## tungsten (110) (clean starting surface, added fluorine coverage 4.7 nm⁻²), recoil ejection of WF2 from the surface, kick along the outward normal to the group WF2 as a whole with ligands that it shared with its neighbours, which has 10 W-W and 3 F-W bonds to the surface and whose W lies 1.52 Å below the highest atom, 0.85 nm² cell at 0 K
r²SCAN molecular dynamics results
remark: not checked against measurements
estimated final outward KE of escaped WF2 following a recoil of 11.98 eV: 0.24 eV
estimated final outward KE of escaped WF2 following a recoil of 18.51 eV: 6.84 eV